Calculations on the gas-phase proton-transfer reaction SnClI3 + HI → SnI4 + HCl with PBE0-D3(BJ)//ωB97X-D3(BJ) (remark: the same calculation in ωB97M-V missed its lab check on activation energies) yield a H(TS) − H(separated reactants) at 298 K on the singlet (S = 0) surface of 60.0 kJ/mol.

Calculations on the reaction NiCp2(g) + 43/2 O3(g) → Ni(s) + 10 CO2(g) + 7/2 H2(g) + 43/2 O2(g) + 3/2 H2O(g) with CCSD(T) with measured sublimation enthalpies yield a ΔH_298K for the reaction of -80.70 eV.

Calculations on the etch step CH2F2(g) → CH2F (on 1 Ge) + F (on 1 Ge) (CH2F2 breaking its C-F bond) on bare Ge(111), with adatoms and rest atoms (2×2) (1.66 nm² cell) with transition-state theory on RPBE//r²SCAN+rVV10 (remark: not checked against measurements) yield a log10 of the reaction rate per free site in s⁻¹ from the gas phase at 1 Torr and 25 °C of -22.7, a log10 of the reaction rate per free site in s⁻¹ from the gas phase at 1 Torr and 250 °C of -12.2 and a log10 of the reaction rate per free site in s⁻¹ from the gas phase at 1 Torr and 600 °C of -6.4.

With HISS, we obtain for O interstitial near the amorphous HfO2/amorphous Al2O3 interface (0.3 Å into the amorphous Al2O3 from interface 2, bonded to 2 Al + 1 Hf at charge 0, bonded to 2 Al + 1 Hf at charge -2, Fermi level at the VBM of amorphous HfO2, against O2 molecules) (remark: one site in one model; includes a wider rearrangement of the stack; the defect moves or rebonds away from this site; not converged with the cell's size; not checked against measurements) a ΔEf, charge state -2 of 5.21 eV.

Calculations on Co at an interstitial site in zircon-type ZrSiO4 with r²SCAN with HSE06 band edges (remark: a lower state may be missing; the carriers may be the host's own; a charge may not be stable; a further charge may be stable) yield a q_min (lowest stable charge state) of -3 e.

Calculations on a Ga atom (bonded to 4 O; 3.87 Å from the defect) at interstitial H (charge -1; as H on metal; nearest metals Ga at 1.6 Å, Ga at 2.0 Å, Ga at 2.9 Å, Ga at 3.0 Å and In at 3.1 Å) in amorphous ternary oxide containing indium and gallium in a mole ratio of 1 to 2 with r²SCAN (remark: not checked against measurements; a learned potential made the glass; usually not the lowest form at this charge; without the cell's charged background, about 0.2 eV higher per unit of positive charge; with the core hole its sign may differ) yield an initial-state Ga 1s core-level shift (CLS) from the mean Ga binding energy in the defect-free film of -0.23 eV and an initial-state Ga 1s core-level binding energy shift relative to the same atom in the defect-free structure of -0.03 eV.

Calculations on W at an interstitial site in Ta4N5 (I4/m) with r²SCAN (remark: not checked against measurements) yield a dissolution energy of W, referenced to bulk W of 2.94 eV.

Calculations on an Au atom inserted into amorphous HfSiO4 (charge +1, mean over cells) with r²SCAN+rVV10 on r²SCAN geometries (remark: not checked against measurements; a learned potential made the glass; a lower path may be missing) yield a ΔE‡ for 10 Å migration from the lowest-energy site of 1.40 eV.

With collision-limit rate theory on PW6B95-D3(BJ)//ωB97X-D3(BJ), we obtain for the gas-phase oxidative addition CoCp(CO) + HBr → CoHCpBr(CO) (remark: the same calculation in ωB97M-V missed its lab check on rates; no saddle was found, and the real rate may be far lower; a species has a lower, rearranged form; needs a change of spin, so may be far slower; another path, which needs no crossing of spins, may set the rate; may be far slower at low pressure) a log10 of the upper limit to the high-pressure rate constant (cm³ molecule⁻¹ s⁻¹) for the singlet pathway at 100 °C of -9.5, a log10 of the upper limit to the high-pressure rate constant (cm³ molecule⁻¹ s⁻¹) for the singlet pathway at 200 °C of -9.5, a log10 of the upper limit to the high-pressure rate constant (cm³ molecule⁻¹ s⁻¹) for the singlet pathway at 300 °C of -9.5 and a log10 of the upper limit to the high-pressure rate constant (cm³ molecule⁻¹ s⁻¹) for the singlet pathway at 400 °C of -9.7.

Calculations on the band of the O-H stretch of weakly hydrogen-bonded OH bonded to Si (2 modes per cell) at the reacting site before the step Zn-O-H* + HfCl4 → Zn-O-HfCl3* + HCl (earlier: ZnMe2 binds at O-H and loses Me as CH4, then H2O replaces the grafted group's Me with OH, releasing CH4) on α-cristobalite SiO2(101) with 4.9 single silanols per nm² (1.6 nm² cell) with r²SCAN+rVV10 (remark: such values missed their lab check in r2SCAN+rVV10) yield a lowest harmonic frequency in the band of 3681 1/cm and a harmonic frequency ω of the band's highest-frequency mode of 3703 1/cm.

Calculations on a Pt substitutional on Ti in tetragonal strontium titanium trioxide (charge -1, spin 1/2, about C1 symmetry, nucleus: Ti with 6 O at 1.79 to 2.03 Å, 3.93 Å from the atom with the most spin) with HSE (remark: hardly checked against measurements for such a metal; some of the distortion may be the host's own) yield a smallest-magnitude principal value of the ⁴⁷Ti hyperfine tensor of -6.75 MHz, an intermediate-magnitude principal value of the ⁴⁷Ti hyperfine tensor of -7.20 MHz, a ⁴⁷Ti principal hyperfine coupling constant (largest in magnitude) of -12.1 MHz and an a_iso^core(⁴⁷Ti) of 3.16 MHz.

With HSE, we obtain for B on C's site next to Cl on C's site in 4H-SiC (P63mc) (4H polytype, charge +1, spin 1/2, on the hexagonal site of C and the quasi-cubic site of C, about Cs symmetry, nucleus: Si with 3 C at 1.83 to 1.84 Å, 1 Cl at 2.49 Å and 3 Si at 2.61 to 2.62 Å, with the most spin) (remark: the isotropic part lacks core polarization) a smallest-magnitude principal value of the ²⁹Si hyperfine tensor of -116 MHz, a median-magnitude eigenvalue of A(²⁹Si) of -117 MHz and a silicon-29 hyperfine interaction along the principal axis of strongest coupling of -261 MHz.

Calculations on Si3Ge (P-4m2) with a substitutional Tl concentration of 7.5×10²⁰/cm³ (2.08% of Si lattice sites) (ordered alloy, periodic array of neutral dopants, site beside 2 Si and 2 Ge, at the undoped r2SCAN lattice, site symmetry mm2, no spin-orbit coupling) with HSE06 on r²SCAN geometries (remark: not checked against measurements; another form is close in energy, and other methods may prefer it; the band is ill-defined at some k-points; the mass is rough, as the band is strongly mixed) yield a band velocity at the Fermi surface normalized to the undoped band's (corrected for the dopant array's band folding) of 0.97.

With DD-RSH-CAM, we obtain for a Cd substitutional on Zr in HfZrO4 (hafnium zirconate) (P2_1) (an ordered alloy) (remark: this charge state isn't settled) a minimum Cd–O interatomic distance in charge state -2 of 2.15 angstrom and a displacement of Cd from the lattice site in charge state -2 of 0.07 angstrom.

With r²SCAN, we obtain for a La vacancy defect adjacent to an Y substitutional on La in hexagonal lanthanum sesquioxide (charge -3) (remark: such values missed their lab check, which had only other elements) a La 3d ΔBE (initial state, defective minus perfect crystal, 2-atom average at 3.2 Å from the defect center) of -0.39 eV and an initial-state La 3d core-level shift ΔEB with respect to the perfect crystal for the atom at 6.1 Å from the defect centre of -0.54 eV.

Calculations on Br at an interstitial site in Ni2Si (dinickel silicide) (Pnma) (most stable site, Br takes a site of Si and pushes that atom out, Br next to 9 Ni and 1 Si, host Si/Ni displaced off the lattice sites) with r²SCAN yield a Br vibrational energy ħω (lowest of three modes, frozen host lattice) of 15 meV, an intermediate ħω of the three localized Br modes in a rigid host lattice of 19 meV and a vibrational quantum hν of Br in a rigid host (stiffest of three modes) of 25 meV.

With optB88-vdW//rev-vdW-DF2, we obtain for the reaction Cu(dmap)2* → Cu(dmap)* + dmap* on Al/Cu-terminated η2-CuAl(001) (axes b < c < a) (dmap: 1-dimethylamino-2-propoxide) (remark: the same calculation in rev-vdW-DF2 missed its lab check; the saddle has no imaginary mode on a rigid slab; it probably has a faster way to split) a forward barrier Ea,fwd, referenced to the adsorbed reactant of 0.60 eV and an apparent activation barrier, referenced to the gas-phase reactant of -4.69 eV.

With HSE06 on r²SCAN geometries, we obtain for a Ga atom (bonded to 4 O; 2.71 Å from the defect) at interstitial H (charge +1; as a hydroxyl; nearest metals In at 2.5 Å, In at 2.6 Å, In at 2.7 Å, Ga at 2.7 Å and Zn at 3.0 Å) in non-crystalline In–Ga–Zn oxide with [In]:[Ga]:[Zn] = 5:1:6 (remark: such values missed their lab check; a learned potential made the glass; the sign means little, as η is near 1) a C_Q (e²qQ/h) of ⁷¹Ga of 18.0 MHz.

Calculations on the dissociation SiH2Cl2* → SiH2Cl* + Cl* on the mixed Ni/Si-terminated NiSi(111) surface precovered with 1.9 dmap per nm² (1.54 nm² cell, dmap: 1-dimethylamino-2-propoxide) with optB88-vdW//rev-vdW-DF2 (remark: the same calculation in rev-vdW-DF2 missed its lab check on clean surfaces' barriers; the layer has a lower arrangement that the search missed; the barrier may be too high, as the path starts above the reactants' lowest state; only an estimate, as no saddle converged; the clean surface's cell may differ in width; the clean surface's value is doubtful; it binds differently on the clean surface) yield a difference in gas-referenced transition-state energy between the covered and clean surfaces (covered − clean) of 0.23 eV.

Calculations on the formation of Mo(NH2)(CO)3* and CO* from Mo(NH2)(CO)4* on the Mo/N-terminated (001) facet of β-phase Mo2N with harmonic transition-state theory on RPBE//rev-vdW-DF2 (remark: a ligand is bound by another atom than usual; the barrier may be far too high, as the path may not begin at the reactant's lowest pose) yield a log10 k_fwd (s⁻¹) at 200 °C of 9.2, a log10 k_fwd (s⁻¹) at 300 °C of 10.0 and a log10 k_fwd (s⁻¹) at 400 °C of 10.6.

With r²SCAN + harmonic transition-state theory, we obtain for Cl interstitial migration in Nb (columbium) (Im-3m) (remark: not checked against measurements) a log₁₀[D(100 °C)/(m² s⁻¹)] of -21.0, a log₁₀[D(400 °C)/(m² s⁻¹)] of -14.7, a log₁₀[D(800 °C)/(m² s⁻¹)] of -11.7, an apparent activation energy of the diffusion coefficient at 400 °C of 1.05 eV and a log₁₀ of the diffusivity prefactor in m²/s at 400 °C of -6.8.

With rev-vdW-DF2, we obtain for Sb in place of one Ta atom 0.6 Å below the N-terminated ε-TaN(10-11) surface (Sb relaxes off the site) (remark: this method missed its lab check on pure metals; metastable, as a structure with a displaced host atom lies lower) a substitution energy E_sub with SbH3 gas minus 3/2 H2 as the Sb reservoir and solid Ta as the Ta reservoir of 0.12 eV.

With PBEsol ΔSCF on HSE06 geometries, we obtain for an N atom (bonded to 2 Al at 1.80 to 1.81 Å and 1 Ga at 1.84 Å; 0.0 Å from the defect's centre; 0.9 Å into the Al0.25Ga0.75N from the interface at the N face (000-1) of Al0.25Ga0.75N) at an N dangling bond (backed by two Al and one Ga) (charge -1; 0.9 Å into the Al0.25Ga0.75N from the interface at the N face (000-1) of Al0.25Ga0.75N) in a stack of Si3N4 on the polar faces of Al0.25Ga0.75N (remark: atoms' shifts narrowly missed their lab check; one small model of the interface) a N 1s core-level shift relative to the mean binding energy inside defect-free Al0.25Ga0.75N of -1.84 eV, an initial-state term of the N 1s XPS chemical shift, measured from the mean peak position within the Al0.25Ga0.75N layer of the defect-free model of -2.02 eV and a final-state shift ΔE_fin(N 1s) relative to the defect-free Al0.25Ga0.75N interior mean of 0.18 eV.

Calculations on the recoil ejection of H from the surface of amorphous HfO2 with 6.7 OH per nm² (kick along the outward normal to the H atom, which has 1 H-O bond to the surface and is outermost, 1.19 nm² cell at 0 K, one trajectory after a recoil of 6.176 eV) with r²SCAN molecular dynamics (remark: a learned potential made the glass) yield a net potential-energy increase ΔEp after 1.64 fs of 1.68 eV, a net potential-energy increase ΔEp after 3.75 fs of 3.81 eV, a net potential-energy increase ΔEp after 7.9 fs of 4.91 eV and a net potential-energy increase ΔEp after 17.21 fs of 5.25 eV.